Computed values

* parallel-plate capacitor of wurtzite-type Al0.67Sc0.33N(0001) with both Mo(110) plates grounded, 8 cation planes thick, ordered alloy with zigzag chains of the rarer cation, bcc Mo strained to fit the film, abrupt single-domain model, with Pt in place of the metal of the electrode's first plane at its top interface, polarized toward the top interface: TASK on r²SCAN+rVV10 geometries (remark: not checked against measurements; an electrode reconstructed) shift of the top interface's electron barrier from the unmodified interface's 0.22 eV
* short-circuited TiN(111)/Hf0.5Zr0.5O2(001)/TiN(111) capacitor with a polar Pca2_1 film and Ti-terminated electrodes, 8 cation layers, ordered alloy, rock-salt TiN pseudomorphic to the film, abrupt, single domain, P = 0 for cubic fluorite, electrode metal of the first plane at the top interface substituted by Mo, P pointing at the top interface: RPBE on r²SCAN+rVV10 geometries (remark: not checked against measurements; the reference film became distorted at an interface) shift of the top interface's electron barrier from the unmodified interface's 1.45 eV
* shorted parallel-plate capacitor made of (0001)-oriented WZ Al0.67Sc0.33N and (111)-oriented, titanium-terminated TiN electrodes, 8 cation planes thick, ordered alloy with zigzag chains of the rarer cation, rock-salt TiN strained to fit the film, single domain, with Al in place of the metal of the electrode's first plane at its top interface, polarized away from the top interface: PBEsol on r²SCAN+rVV10 geometries (remark: not checked against measurements; the electrode is strained by up to 5.6%; an interface reacted) shift of the top interface's electron barrier from the unmodified interface's -0.20 eV
* shorted metal-ferroelectric-metal structure of Pca2_1 Hf0.5Zr0.5O2(001) with W(110) as top and bottom electrodes, 8 cation planes thick, ordered alloy, bcc W strained to the oxide's in-plane lattice, abrupt single-domain model, P relative to fluorite (cubic), top W electrode with its interface plane replaced by Ru, P toward the top interface: RPBE on r²SCAN+rVV10 geometries (remark: not checked against measurements; an electrode reconstructed) shift of the top interface's electron barrier from the unmodified interface's 0.43 eV